Calculated properties

Calculations on Ca5YZn6 [Cmmm] with DFT-r2SCAN yield a temperature coefficient of resistivity at 300 K of 0.35 % per K, a volume resistivity at 77 K of 5.0 μΩ cm, a 8 nm wire resistivity at 300 K along the best of three axes of 39 μΩ cm, a current-weighted carrier mean free path ℓ (300 K) of 5.8 nm, a Drude relaxation time at 300 K of 8.6 fs and an electronic thermal conductivity LσT at 300 K (Wiedemann–Franz) of 29 W m-1 K-1. With DFT-r2SCAN, we obtain for CsCl-type RhHo a temperature coefficient of resistivity at 300 K of 0.34 % per K, a volume resistivity at 77 K of 1.3 μΩ cm, a 8 nm wire resistivity at 300 K along the best of three axes of 19 μΩ cm, a current-weighted carrier mean free path ℓ (300 K) of 26 nm, a Drude relaxation time at 300 K of 37 fs and an electronic thermal conductivity LσT at 300 K (Wiedemann–Franz) of 120 W m-1 K-1.